Calculated properties

Formula  System  Theory  Remark  Result
Σ53 (6-41)[11-2] symmetric tilt grain boundary in bcc Mo  -  r²SCAN  this method missed its lab check  grain boundary energy 2.188 J/m²; areal excess volume 0.27 angstrom
Σ5 (001) twist grain boundary in CsCl-type RhAl  -  PBEsol  not checked against measurements  grain boundary energy 1.637 J/m²
asymmetric 40.5° grain boundary (5 -14 3)/(-5 -13 6) (Σ23) in bcc W  -  r²SCAN  not checked against measurements  grain boundary energy 2.77 J/m²
(101̄2) twin boundary in WC-type MoP  -  PBEsol  not checked against measurements  grain boundary energy 1.297 J/m²
Σ21 (541)[-111] symmetric tilt grain boundary in rock-salt TiN  -  RPBE  not checked against measurements  grain boundary energy 2.038 J/m²
Σ33 (714)[11-2] symmetric tilt grain boundary in diamond-cubic Si  -  r²SCAN  not checked against measurements; may depend on the cell's size  grain boundary energy 0.602 J/m²; volume expansion per unit grain boundary area 0.06 angstrom
the Σ13 (31-40)[0001] symmetric tilt grain boundary in hcp Zr  -  PBEsol  the same calculation in r2SCAN missed its lab check; may depend on the cell's size; the boundary is a wide layer  grain boundary energy 0.459 J/m²
Σ29(423)[112̄] STGB in a bicrystal of fcc Al  -  PBEsol  the same calculation in r2SCAN missed its lab check  grain boundary energy 0.575 J/m²
the (33-62) twin boundary in WC-type TaN  -  r²SCAN  not checked against measurements  grain boundary energy 2.884 J/m²; areal excess volume 0.61 angstrom
the asymmetric 82° grain boundary (2 -1 -3)/(-3 1 -16) in Os2Al3-type Ru2Al3  -  r²SCAN  not checked against measurements  grain boundary energy 1.72 J/m²
the (102)[010] symmetric tilt grain boundary in rutile SnO2  -  PBEsol  not checked against measurements  grain boundary energy 1.326 J/m²
Σ3 (221̄)/(001) asymmetric tilt grain boundary about [11̄0] in RuAl (CsCl structure)  -  PBEsol  not checked against measurements  grain boundary energy 1.281 J/m²
the Σ9 (5 5 11)/(1 1 13)[1-10] asymmetric tilt grain boundary in fcc Cu  -  r²SCAN  this method missed its lab check; may depend on the cell's size  grain boundary energy 0.684 J/m²; areal excess volume 0.15 angstrom
Σ35 (513)[11-2] symmetric tilt grain boundary in rock-salt TaC  -  PBEsol  not checked against measurements  grain boundary energy 2.353 J/m²
the Σ5 (210)[001] symmetric tilt grain boundary in θ-CuAl2  -  r²SCAN  not checked against measurements; may include another fault beside the boundary  grain boundary energy 0.379 J/m²; areal excess volume 0.02 angstrom
the Σ51 (772)[1-10] symmetric tilt grain boundary in bcc Nb  -  r²SCAN  this method missed its lab check  grain boundary energy 1.056 J/m²; areal excess volume 0.10 angstrom
the (11-25)[1-100] symmetric tilt grain boundary in hcp Ti  -  PBEsol  the same calculation in r2SCAN missed its lab check; a lower structure may exist; may depend on the cell's size; the boundary is a wide layer  grain boundary energy 0.635 J/m²
the asymmetric 26.5° grain boundary (7 -12 4)/(-13 -6 2) (Σ19) in fcc Rh  -  PBEsol  not checked against measurements  grain boundary energy 1.92 J/m²
(101) twin boundary in MnP-type NiSi  -  RPBE  not checked against measurements; a lower structure may exist  grain boundary energy 0.516 J/m²
(2̄ 2 7)/(5̄ 5 3) asymmetric [110] tilt boundary with a misorientation of 45.0° in CsCl-structured NiAl  -  PBEsol  not checked against measurements  grain boundary energy 1.06 J/m²
Σ21 (111) twist grain boundary in fluorite CoSi2  -  PBEsol  not checked against measurements; may include another fault beside the boundary; a lower structure may exist  grain boundary energy 1.012 J/m²
Σ21 (4-21)[11-2] symmetric tilt grain boundary in rock-salt HfN  -  PBEsol  not checked against measurements  grain boundary energy 2.119 J/m²
Σ31 (7-32)[11-2] symmetric tilt grain boundary in CsCl-type IrAl  -  RPBE  not checked against measurements  grain boundary energy 1.333 J/m²
(210) twin interface in TiSi₂ (C54 structure)  with a the shortest axis and c the longest  PBEsol  not checked against measurements  grain boundary energy 1.771 J/m²
Σ43 (556)[1-10] symmetric tilt grain boundary in bcc Ta  -  RPBE  the same calculation in r2SCAN missed its lab check; a lower structure may exist; may depend on the cell's size  grain boundary energy 1.252 J/m²
Σ99(771)[11̄0] symmetric tilt GB in fcc Ir  -  PBEsol  the same calculation in r2SCAN missed its lab check  grain boundary energy 1.476 J/m²
(101)[010] symmetric tilt boundary of C11b-MoSi₂  -  PBEsol  not checked against measurements  grain boundary energy 0.686 J/m²